Relaxed structures from a DFT study of the etch step CF3I(g) → CF3 (on 1 O) + I (on 2 Zn) (CF3I breaking its C-I bond) on bare wurtzite ZnO(10-10)

They can include metastable forms, forms that only their symmetry keeps from distorting, and reference structures, such as a clean host or a free molecule. Many lattices were held, and may come from another functional. Learned potentials proposed many of the starting structures, and made any amorphous part.

A slab (1 C, 3 F, 1 I, 64 O and 64 Zn atoms), relaxed in r2SCAN+rVV10 with the first 64 atoms held:
133
Lattice="12.9027 0 0 0 10.3924 0 0 0 27.5" pbc="T T F"
O 1.611 1.972 6
O 4.837 1.972 6
O 8.062 1.972 6
O 11.288 1.972 6
O 1.611 7.168 6
O 4.837 7.168 6
O 8.062 7.168 6
O 11.288 7.168 6
Zn 1.607 0.163 6.344
Zn 4.833 0.163 6.344
Zn 8.059 0.163 6.344
Zn 11.284 0.163 6.344
Zn 1.607 5.359 6.344
Zn 4.833 5.359 6.344
Zn 8.059 5.359 6.344
Zn 11.284 5.359 6.344
Zn 3.224 2.578 6.815
Zn 6.45 2.578 6.815
Zn 9.675 2.578 6.815
Zn 12.901 2.578 6.815
Zn 3.224 7.774 6.815
Zn 6.45 7.774 6.815
Zn 9.675 7.774 6.815
Zn 12.901 7.774 6.815
O 3.22 4.541 6.964
O 6.446 4.541 6.964
O 9.671 4.541 6.964
O 12.897 4.541 6.964
O 3.22 9.737 6.964
O 6.446 9.737 6.964
O 9.671 9.737 6.964
O 12.897 9.737 6.964
O 0.003 1.941 8.765
O 3.228 1.941 8.765
O 6.454 1.941 8.765
O 9.68 1.941 8.765
O 0.003 7.137 8.765
O 3.228 7.137 8.765
O 6.454 7.137 8.765
O 9.68 7.137 8.765
Zn -0.001 5.179 8.878
Zn 3.225 5.179 8.878
Zn 6.45 5.179 8.878
Zn 9.676 5.179 8.878
Zn -0.001 10.376 8.878
Zn 3.225 10.376 8.878
Zn 6.45 10.376 8.878
Zn 9.676 10.376 8.878
Zn 1.616 2.556 9.675
Zn 4.841 2.556 9.675
Zn 8.067 2.556 9.675
Zn 11.293 2.556 9.675
Zn 1.616 7.752 9.675
Zn 4.841 7.752 9.675
Zn 8.067 7.752 9.675
Zn 11.293 7.752 9.675
O 1.612 4.53 9.758
O 4.838 4.53 9.758
O 8.064 4.53 9.758
O 11.289 4.53 9.758
O 1.612 9.726 9.758
O 4.838 9.726 9.758
O 8.064 9.726 9.758
O 11.289 9.726 9.758
O 1.635 1.938 11.565
O 4.851 1.932 11.554
O 8.064 1.94 11.568
O 11.303 1.935 11.567
Zn 1.623 5.152 11.643
Zn 4.854 5.156 11.641
Zn 8.082 5.152 11.644
Zn 11.305 5.153 11.643
O 1.626 7.131 11.564
O 4.857 7.133 11.562
O 8.081 7.131 11.565
O 11.305 7.132 11.564
Zn 1.631 10.357 11.642
Zn 4.855 10.355 11.637
Zn 8.076 10.358 11.643
Zn 11.305 10.352 11.646
Zn 0.016 7.78 12.448
Zn 9.693 7.782 12.447
Zn 0.021 2.578 12.452
Zn 3.256 2.596 12.461
Zn 6.442 2.594 12.467
Zn 9.684 2.577 12.45
Zn 3.243 7.76 12.451
Zn 6.469 7.763 12.457
O 0.012 4.539 12.562
O 9.693 4.539 12.56
O 3.238 4.557 12.556
O 6.466 4.554 12.557
O 0.019 9.741 12.565
O 3.246 9.724 12.557
O 6.459 9.727 12.562
O 9.687 9.742 12.564
O 3.252 1.952 14.343
O 0.021 1.942 14.37
O 9.685 1.944 14.37
O 6.453 1.952 14.355
O 0.018 7.137 14.363
O 3.256 7.135 14.373
O 6.455 7.137 14.378
O 9.695 7.138 14.362
Zn 0.02 5.167 14.511
Zn 3.258 5.15 14.514
Zn 6.447 5.153 14.514
Zn 9.696 5.169 14.509
Zn 0.023 10.369 14.517
Zn 3.223 10.389 14.464
Zn 6.483 10.388 14.474
Zn 9.686 10.37 14.519
Zn 1.644 2.759 14.985
Zn 8.064 2.767 14.983
Zn 11.306 2.759 14.983
Zn 1.633 7.947 14.982
Zn 8.082 7.946 14.987
Zn 4.855 7.963 14.999
Zn 11.309 7.959 14.981
Zn 4.852 2.681 15.225
O 4.853 4.541 15.344
O 1.633 4.572 15.336
O 8.077 4.58 15.331
O 11.308 4.571 15.338
O 1.644 9.759 15.337
O 8.065 9.759 15.339
O 11.306 9.769 15.336
O 4.851 9.79 15.362
I 4.771 1.082 17.453
F 3.617 3.544 18.565
F 5.768 3.507 18.79
C 4.661 2.77 18.855
F 4.523 2.317 20.102

A slab (1 C, 3 F, 1 I, 64 O and 64 Zn atoms), relaxed in r2SCAN+rVV10 with the first 64 atoms held:
133
Lattice="12.9027 0 0 0 10.3924 0 0 0 27.5" pbc="T T F"
O 1.611 1.972 6
O 4.837 1.972 6
O 8.062 1.972 6
O 11.288 1.972 6
O 1.611 7.168 6
O 4.837 7.168 6
O 8.062 7.168 6
O 11.288 7.168 6
Zn 1.607 0.163 6.344
Zn 4.833 0.163 6.344
Zn 8.059 0.163 6.344
Zn 11.284 0.163 6.344
Zn 1.607 5.359 6.344
Zn 4.833 5.359 6.344
Zn 8.059 5.359 6.344
Zn 11.284 5.359 6.344
Zn 3.224 2.578 6.815
Zn 6.45 2.578 6.815
Zn 9.675 2.578 6.815
Zn 12.901 2.578 6.815
Zn 3.224 7.774 6.815
Zn 6.45 7.774 6.815
Zn 9.675 7.774 6.815
Zn 12.901 7.774 6.815
O 3.22 4.541 6.964
O 6.446 4.541 6.964
O 9.671 4.541 6.964
O 12.897 4.541 6.964
O 3.22 9.737 6.964
O 6.446 9.737 6.964
O 9.671 9.737 6.964
O 12.897 9.737 6.964
O 0.003 1.941 8.765
O 3.228 1.941 8.765
O 6.454 1.941 8.765
O 9.68 1.941 8.765
O 0.003 7.137 8.765
O 3.228 7.137 8.765
O 6.454 7.137 8.765
O 9.68 7.137 8.765
Zn -0.001 5.179 8.878
Zn 3.225 5.179 8.878
Zn 6.45 5.179 8.878
Zn 9.676 5.179 8.878
Zn -0.001 10.376 8.878
Zn 3.225 10.376 8.878
Zn 6.45 10.376 8.878
Zn 9.676 10.376 8.878
Zn 1.616 2.556 9.675
Zn 4.841 2.556 9.675
Zn 8.067 2.556 9.675
Zn 11.293 2.556 9.675
Zn 1.616 7.752 9.675
Zn 4.841 7.752 9.675
Zn 8.067 7.752 9.675
Zn 11.293 7.752 9.675
O 1.612 4.53 9.758
O 4.838 4.53 9.758
O 8.064 4.53 9.758
O 11.289 4.53 9.758
O 1.612 9.726 9.758
O 4.838 9.726 9.758
O 8.064 9.726 9.758
O 11.289 9.726 9.758
O 4.841 1.941 11.549
O 8.083 1.935 11.55
O 1.651 1.97 11.599
O 11.283 1.952 11.591
Zn 1.626 5.147 11.637
Zn 8.095 5.148 11.636
Zn 4.837 5.182 11.61
O 1.625 7.124 11.559
O 4.839 7.146 11.558
O 8.072 7.123 11.567
O 11.301 7.122 11.563
Zn 1.606 10.384 11.633
Zn 4.862 10.364 11.637
Zn 8.085 10.356 11.642
Zn 11.293 10.366 11.644
Zn 11.304 5.14 11.651
Zn 6.465 2.581 12.441
Zn 0.009 7.776 12.447
Zn 3.23 7.829 12.419
Zn 0.007 2.585 12.468
Zn 3.288 2.551 12.536
Zn 9.647 2.558 12.537
O 6.435 4.558 12.526
Zn 6.458 7.771 12.456
Zn 9.689 7.771 12.458
O 6.466 9.721 12.533
O 3.227 9.784 12.547
O 0.025 4.548 12.573
O 3.26 4.528 12.566
O 9.691 4.525 12.557
O 0.01 9.741 12.553
O 9.691 9.733 12.563
O 6.451 1.98 14.27
O 3.231 7.152 14.304
O 0.019 1.951 14.391
Zn 6.595 5.128 14.386
Zn 3.125 5.211 14.389
O 0.016 7.137 14.366
O 6.413 7.079 14.364
O 9.681 7.089 14.359
Zn 3.226 0.011 14.485
Zn 6.498 0.009 14.455
O 9.616 1.945 14.456
O 3.324 2.021 14.496
Zn 9.691 5.106 14.519
Zn 0.011 5.167 14.528
Zn 9.672 10.367 14.523
Zn 12.901 10.369 14.505
Zn 1.63 2.743 15.045
Zn 11.265 2.72 15.014
Zn 8.051 7.888 14.972
Zn 11.28 7.936 14.98
Zn 1.626 7.981 14.966
Zn 4.837 7.975 15.026
O 8.08 4.501 15.315
O 11.318 4.541 15.343
O 8.061 9.699 15.289
O 1.629 9.792 15.323
O 4.857 9.804 15.267
O 11.297 9.75 15.322
Zn 7.984 2.61 15.384
O 1.645 4.571 15.36
Zn 4.962 2.307 15.477
O 4.837 4.627 15.511
C 4.811 5.13 16.734
F 4.312 6.441 16.743
F 6.015 5.233 17.3
I 6.48 1.866 17.533
F 4.007 4.452 17.56

A slab (1 C, 3 F, 1 I, 64 O and 64 Zn atoms), relaxed in r2SCAN+rVV10 with the first 64 atoms held:
133
Lattice="12.9027 0 0 0 10.3924 0 0 0 27.5" pbc="T T F"
O 1.611 1.972 6
O 4.837 1.972 6
O 8.062 1.972 6
O 11.288 1.972 6
O 1.611 7.168 6
O 4.837 7.168 6
O 8.062 7.168 6
O 11.288 7.168 6
Zn 1.607 0.163 6.344
Zn 4.833 0.163 6.344
Zn 8.059 0.163 6.344
Zn 11.284 0.163 6.344
Zn 1.607 5.359 6.344
Zn 4.833 5.359 6.344
Zn 8.059 5.359 6.344
Zn 11.284 5.359 6.344
Zn 3.224 2.578 6.815
Zn 6.45 2.578 6.815
Zn 9.675 2.578 6.815
Zn 12.901 2.578 6.815
Zn 3.224 7.774 6.815
Zn 6.45 7.774 6.815
Zn 9.675 7.774 6.815
Zn 12.901 7.774 6.815
O 3.22 4.541 6.964
O 6.446 4.541 6.964
O 9.671 4.541 6.964
O 12.897 4.541 6.964
O 3.22 9.737 6.964
O 6.446 9.737 6.964
O 9.671 9.737 6.964
O 12.897 9.737 6.964
O 0.003 1.941 8.765
O 3.228 1.941 8.765
O 6.454 1.941 8.765
O 9.68 1.941 8.765
O 0.003 7.137 8.765
O 3.228 7.137 8.765
O 6.454 7.137 8.765
O 9.68 7.137 8.765
Zn -0.001 5.179 8.878
Zn 3.225 5.179 8.878
Zn 6.45 5.179 8.878
Zn 9.676 5.179 8.878
Zn -0.001 10.376 8.878
Zn 3.225 10.376 8.878
Zn 6.45 10.376 8.878
Zn 9.676 10.376 8.878
Zn 1.616 2.556 9.675
Zn 4.841 2.556 9.675
Zn 8.067 2.556 9.675
Zn 11.293 2.556 9.675
Zn 1.616 7.752 9.675
Zn 4.841 7.752 9.675
Zn 8.067 7.752 9.675
Zn 11.293 7.752 9.675
O 1.612 4.53 9.758
O 4.838 4.53 9.758
O 8.064 4.53 9.758
O 11.289 4.53 9.758
O 1.612 9.726 9.758
O 4.838 9.726 9.758
O 8.064 9.726 9.758
O 11.289 9.726 9.758
O 1.621 1.933 11.555
O 4.836 1.938 11.566
O 8.074 1.935 11.566
O 11.31 1.938 11.565
Zn 1.624 5.154 11.642
Zn 4.855 5.151 11.644
Zn 8.075 5.151 11.645
Zn 11.295 5.151 11.644
O 1.624 7.131 11.56
O 4.852 7.13 11.563
O 8.076 7.13 11.563
O 11.299 7.13 11.563
Zn 1.624 10.356 11.637
Zn 4.844 10.357 11.643
Zn 8.075 10.351 11.647
Zn 11.305 10.356 11.642
Zn 0.011 7.761 12.45
Zn 6.464 7.78 12.447
Zn 9.688 7.78 12.447
Zn 0.026 2.595 12.464
Zn 3.215 2.594 12.464
Zn 6.454 2.575 12.451
Zn 9.694 2.576 12.452
Zn 3.238 7.761 12.45
O 6.464 4.536 12.562
O 9.686 4.537 12.563
O 0.008 4.556 12.558
O 3.237 4.555 12.558
O 0.017 9.725 12.56
O 3.228 9.725 12.56
O 6.456 9.741 12.564
O 9.692 9.74 12.564
O 0.023 1.952 14.346
O 3.227 1.951 14.348
O 6.457 1.943 14.37
O 9.697 1.942 14.37
O 0.027 7.137 14.373
O 3.226 7.138 14.374
O 6.466 7.137 14.362
O 9.692 7.137 14.362
Zn 0.03 5.154 14.515
Zn 3.218 5.155 14.514
Zn 6.463 5.167 14.513
Zn 9.693 5.168 14.513
Zn 3.254 10.386 14.47
Zn 6.457 10.369 14.519
Zn 9.699 10.369 14.518
Zn 12.899 10.388 14.469
Zn 4.834 2.764 14.984
Zn 8.078 2.757 14.984
Zn 11.319 2.762 14.987
Zn 4.852 7.946 14.984
Zn 11.307 7.948 14.985
Zn 1.626 7.966 14.998
Zn 8.079 7.958 14.983
Zn 1.626 2.683 15.213
O 1.625 4.542 15.344
O 4.846 4.577 15.335
O 8.078 4.569 15.337
O 11.307 4.575 15.339
O 4.836 9.759 15.339
O 8.077 9.769 15.335
O 11.318 9.76 15.341
O 1.625 9.791 15.365
I 1.596 1.135 17.467
F 0.477 3.647 18.495
F 2.638 3.649 18.575
C 1.55 2.909 18.768
F 1.502 2.544 20.05

A slab (1 C, 3 F, 1 I, 64 O and 64 Zn atoms), relaxed in r2SCAN+rVV10 with the first 64 atoms held:
133
Lattice="12.9027 0 0 0 10.3924 0 0 0 27.5" pbc="T T F"
O 1.611 1.972 6
O 4.837 1.972 6
O 8.062 1.972 6
O 11.288 1.972 6
O 1.611 7.168 6
O 4.837 7.168 6
O 8.062 7.168 6
O 11.288 7.168 6
Zn 1.607 0.163 6.344
Zn 4.833 0.163 6.344
Zn 8.059 0.163 6.344
Zn 11.284 0.163 6.344
Zn 1.607 5.359 6.344
Zn 4.833 5.359 6.344
Zn 8.059 5.359 6.344
Zn 11.284 5.359 6.344
Zn 3.224 2.578 6.815
Zn 6.45 2.578 6.815
Zn 9.675 2.578 6.815
Zn 12.901 2.578 6.815
Zn 3.224 7.774 6.815
Zn 6.45 7.774 6.815
Zn 9.675 7.774 6.815
Zn 12.901 7.774 6.815
O 3.22 4.541 6.964
O 6.446 4.541 6.964
O 9.671 4.541 6.964
O 12.897 4.541 6.964
O 3.22 9.737 6.964
O 6.446 9.737 6.964
O 9.671 9.737 6.964
O 12.897 9.737 6.964
O 0.003 1.941 8.765
O 3.228 1.941 8.765
O 6.454 1.941 8.765
O 9.68 1.941 8.765
O 0.003 7.137 8.765
O 3.228 7.137 8.765
O 6.454 7.137 8.765
O 9.68 7.137 8.765
Zn -0.001 5.179 8.878
Zn 3.225 5.179 8.878
Zn 6.45 5.179 8.878
Zn 9.676 5.179 8.878
Zn -0.001 10.376 8.878
Zn 3.225 10.376 8.878
Zn 6.45 10.376 8.878
Zn 9.676 10.376 8.878
Zn 1.616 2.556 9.675
Zn 4.841 2.556 9.675
Zn 8.067 2.556 9.675
Zn 11.293 2.556 9.675
Zn 1.616 7.752 9.675
Zn 4.841 7.752 9.675
Zn 8.067 7.752 9.675
Zn 11.293 7.752 9.675
O 1.612 4.53 9.758
O 4.838 4.53 9.758
O 8.064 4.53 9.758
O 11.289 4.53 9.758
O 1.612 9.726 9.758
O 4.838 9.726 9.758
O 8.064 9.726 9.758
O 11.289 9.726 9.758
O 1.622 1.932 11.556
O 4.848 1.936 11.561
O 8.074 1.936 11.565
O 11.301 1.936 11.561
Zn 1.623 5.155 11.642
Zn 4.852 5.155 11.644
Zn 8.075 5.152 11.646
Zn 11.297 5.155 11.644
O 1.623 7.131 11.561
O 4.85 7.131 11.563
O 8.074 7.13 11.563
O 11.299 7.131 11.563
Zn 1.623 10.349 11.644
Zn 4.844 10.353 11.644
Zn 8.072 10.351 11.646
Zn 11.302 10.354 11.644
Zn 0.018 2.588 12.446
Zn 3.229 2.589 12.444
Zn 9.69 2.581 12.45
Zn 0.01 7.774 12.449
Zn 3.236 7.772 12.45
Zn 6.462 7.78 12.448
Zn 9.687 7.782 12.447
Zn 6.459 2.58 12.45
O 0.009 4.549 12.56
O 3.236 4.549 12.56
O 6.461 4.541 12.567
O 9.686 4.542 12.567
O 0.009 9.734 12.563
O 3.234 9.732 12.563
O 6.458 9.741 12.565
O 9.687 9.741 12.565
O 0.003 1.95 14.342
O 3.248 1.95 14.339
O 6.462 1.95 14.369
O 9.694 1.949 14.368
O 0.023 7.138 14.367
O 3.23 7.138 14.369
O 6.464 7.144 14.364
O 9.691 7.144 14.363
Zn 0.028 5.165 14.509
Zn 3.223 5.165 14.511
Zn 6.461 5.177 14.516
Zn 9.694 5.178 14.516
Zn 0.001 10.383 14.505
Zn 3.248 10.382 14.503
Zn 6.46 10.376 14.517
Zn 9.695 10.375 14.518
Zn 4.845 2.776 14.983
Zn 8.078 2.769 14.984
Zn 11.309 2.777 14.983
Zn 1.626 7.987 14.978
Zn 4.847 7.958 14.984
Zn 8.078 7.966 14.983
Zn 11.31 7.955 14.984
Zn 1.627 2.682 15.088
O 1.625 4.545 15.342
O 4.844 4.585 15.348
O 8.077 4.58 15.342
O 11.31 4.586 15.349
O 1.625 9.798 15.34
O 4.848 9.767 15.348
O 8.077 9.776 15.34
O 11.304 9.764 15.349
I 1.629 2.414 17.843
F 0.521 10.111 18.127
F 2.688 10.093 18.137
C 1.608 0.338 18.553
F 1.602 0.355 19.886

A slab (1 C, 3 F, 1 I, 64 O and 64 Zn atoms), relaxed in r2SCAN+rVV10 with the first 64 atoms held:
133
Lattice="12.9027 0 0 0 10.3924 0 0 0 27.5" pbc="T T F"
O 1.611 1.972 6
O 4.837 1.972 6
O 8.062 1.972 6
O 11.288 1.972 6
O 1.611 7.168 6
O 4.837 7.168 6
O 8.062 7.168 6
O 11.288 7.168 6
Zn 1.607 0.163 6.344
Zn 4.833 0.163 6.344
Zn 8.059 0.163 6.344
Zn 11.284 0.163 6.344
Zn 1.607 5.359 6.344
Zn 4.833 5.359 6.344
Zn 8.059 5.359 6.344
Zn 11.284 5.359 6.344
Zn 3.224 2.578 6.815
Zn 6.45 2.578 6.815
Zn 9.675 2.578 6.815
Zn 12.901 2.578 6.815
Zn 3.224 7.774 6.815
Zn 6.45 7.774 6.815
Zn 9.675 7.774 6.815
Zn 12.901 7.774 6.815
O 3.22 4.541 6.964
O 6.446 4.541 6.964
O 9.671 4.541 6.964
O 12.897 4.541 6.964
O 3.22 9.737 6.964
O 6.446 9.737 6.964
O 9.671 9.737 6.964
O 12.897 9.737 6.964
O 0.003 1.941 8.765
O 3.228 1.941 8.765
O 6.454 1.941 8.765
O 9.68 1.941 8.765
O 0.003 7.137 8.765
O 3.228 7.137 8.765
O 6.454 7.137 8.765
O 9.68 7.137 8.765
Zn -0.001 5.179 8.878
Zn 3.225 5.179 8.878
Zn 6.45 5.179 8.878
Zn 9.676 5.179 8.878
Zn -0.001 10.376 8.878
Zn 3.225 10.376 8.878
Zn 6.45 10.376 8.878
Zn 9.676 10.376 8.878
Zn 1.616 2.556 9.675
Zn 4.841 2.556 9.675
Zn 8.067 2.556 9.675
Zn 11.293 2.556 9.675
Zn 1.616 7.752 9.675
Zn 4.841 7.752 9.675
Zn 8.067 7.752 9.675
Zn 11.293 7.752 9.675
O 1.612 4.53 9.758
O 4.838 4.53 9.758
O 8.064 4.53 9.758
O 11.289 4.53 9.758
O 1.612 9.726 9.758
O 4.838 9.726 9.758
O 8.064 9.726 9.758
O 11.289 9.726 9.758
O 1.62 1.932 11.554
O 4.838 1.937 11.565
O 8.075 1.934 11.566
O 11.312 1.938 11.566
Zn 4.856 5.15 11.644
Zn 1.624 5.153 11.642
Zn 8.077 5.151 11.645
Zn 11.299 5.151 11.643
O 1.623 7.131 11.56
O 4.855 7.129 11.563
O 8.079 7.129 11.563
O 11.303 7.13 11.563
Zn 1.623 10.355 11.636
Zn 4.848 10.356 11.642
Zn 8.077 10.351 11.647
Zn 11.306 10.357 11.642
Zn 3.239 7.757 12.447
Zn 6.467 7.779 12.447
Zn 9.691 7.78 12.445
Zn 0.028 2.592 12.469
Zn 3.216 2.595 12.459
Zn 6.455 2.574 12.452
Zn 9.695 2.576 12.45
Zn 0.013 7.764 12.453
O 6.466 4.536 12.562
O 9.688 4.537 12.562
O 0.01 4.552 12.558
O 3.238 4.555 12.558
O 0.016 9.727 12.563
O 3.229 9.722 12.556
O 6.459 9.739 12.565
O 9.693 9.74 12.565
O 3.224 1.948 14.341
O 0.027 1.95 14.356
O 6.458 1.94 14.371
O 9.695 1.94 14.368
O 0.027 7.133 14.373
O 3.229 7.133 14.371
O 6.469 7.133 14.362
O 9.694 7.136 14.36
Zn 0.032 5.149 14.513
Zn 3.22 5.149 14.516
Zn 6.462 5.163 14.513
Zn 9.693 5.167 14.512
Zn 3.253 10.384 14.462
Zn 6.457 10.366 14.52
Zn 9.697 10.367 14.518
Zn 12.896 10.386 14.476
Zn 4.831 2.755 14.985
Zn 8.078 2.757 14.983
Zn 11.317 2.76 14.984
Zn 4.854 7.944 14.978
Zn 11.308 7.946 14.985
Zn 1.63 7.957 14.996
Zn 8.082 7.955 14.98
Zn 1.63 2.679 15.226
O 1.626 4.539 15.346
O 4.847 4.568 15.337
O 8.078 4.569 15.338
O 11.307 4.572 15.336
O 4.833 9.756 15.334
O 8.078 9.766 15.336
O 11.316 9.757 15.344
O 1.625 9.784 15.361
I 1.698 1.074 17.451
F 2.96 3.441 18.643
F 0.802 3.594 18.688
C 1.831 2.765 18.849
F 1.827 2.318 20.107
